Compound, Case, Method, Remark, Zn 2p3/2 binding energy shift relative to the substrate peak [eV]
wurtzite ZnO(10-10) fluorinated to 11.9 F/nm², "surface Zn atom (bonded to 3 F and O, and to Cl of the adsorbate; 1.4 Å below the adsorbate-free surface's top heavy atom) beside reacted SiH2Cl2 (split into ClFH2Si (with F from the slab, with no bond to the surface) and Cl (on Zn)), coverage 0.75 per nm²", PBEsol ΔSCF on r2SCAN+rVV10 geometries, "its lab check passed, but had no case like this; the surface is metastable, as it has a lower form; other products may be lower", 0.77